Task: estimate the RPBE//rev-vdW-DF2 result for the reaction BCl2* → BCl* + Cl* on Ir(111).
Answer: activation barrier from the adsorbed reactant 0.08 eV

Task: estimate the r2SCAN+rVV10//rev-vdW-DF2 result for the elementary step Nb(CH$_{3}$O)$_{5}$* + * → Nb(CH$_{3}$O)$_{4}$* + CH$_{3}$O* on Si-terminated NbSi$_{2}$(10$\bar{1}$2) (remark: the same calculation in rev-vdW-DF2 missed its lab check; the saddle has no imaginary mode on a rigid slab).
Answer: activation barrier from the adsorbed reactant 0.12 eV and energy of the transition state relative to the gas-phase reactant -2.75 eV

Task: estimate the r2SCAN+rVV10//rev-vdW-DF2 result for the surface reaction CHNH$_{2}$_ads → NH$_{2}$_ads + CH_ads over Mo(321) (remark: the same calculation in rev-vdW-DF2 missed its lab check).
Answer: activation barrier from the adsorbed reactant 0.54 eV

Task: estimate the r2SCAN+rVV10//rev-vdW-DF2 result for SiH$_{2}$Cl$_{2}$(ads) → SiHCl$_{2}$(ads) + H(ads) on Si-terminated CoSi$_{2}$(111) (remark: the same calculation in rev-vdW-DF2 missed its lab check; the saddle is mainly another motion than the bond's breaking).
Answer: activation barrier from the adsorbed reactant 0.26 eV and energy of the transition state relative to the gas-phase reactant -0.10 eV